First-principles data

Mg$_{2}$Cd$_{4}$Se$_{3}$S$_{2}$Te [Cm] by MS0 (remark: doubtful: it includes the strain energy of another functional's geometry) -> energy of mixing ΔE$_{mix}$ (reference states: Mg$_{2}$Cd$_{4}$Se$_{5}$Te and Mg$_{2}$Cd$_{4}$S$_{5}$Te, both in space group Cm) -2.504 meV/atom
Mg$_{2}$Cd$_{4}$SeS$_{4}$Te [Cm] by MS0 (remark: doubtful: it includes the strain energy of another functional's geometry) -> energy of mixing ΔE$_{mix}$ (reference states: Mg$_{2}$Cd$_{4}$Se$_{5}$Te and Mg$_{2}$Cd$_{4}$S$_{5}$Te, both in space group Cm) 1.668 meV/atom